Compound, Symmetry, Functional, Enthalpy of formation [eV/atom]
ClHLi2O, "Pnma, No. 62", LAK, -1.87
Ta2C3, Pnma, PBEsol, -0.15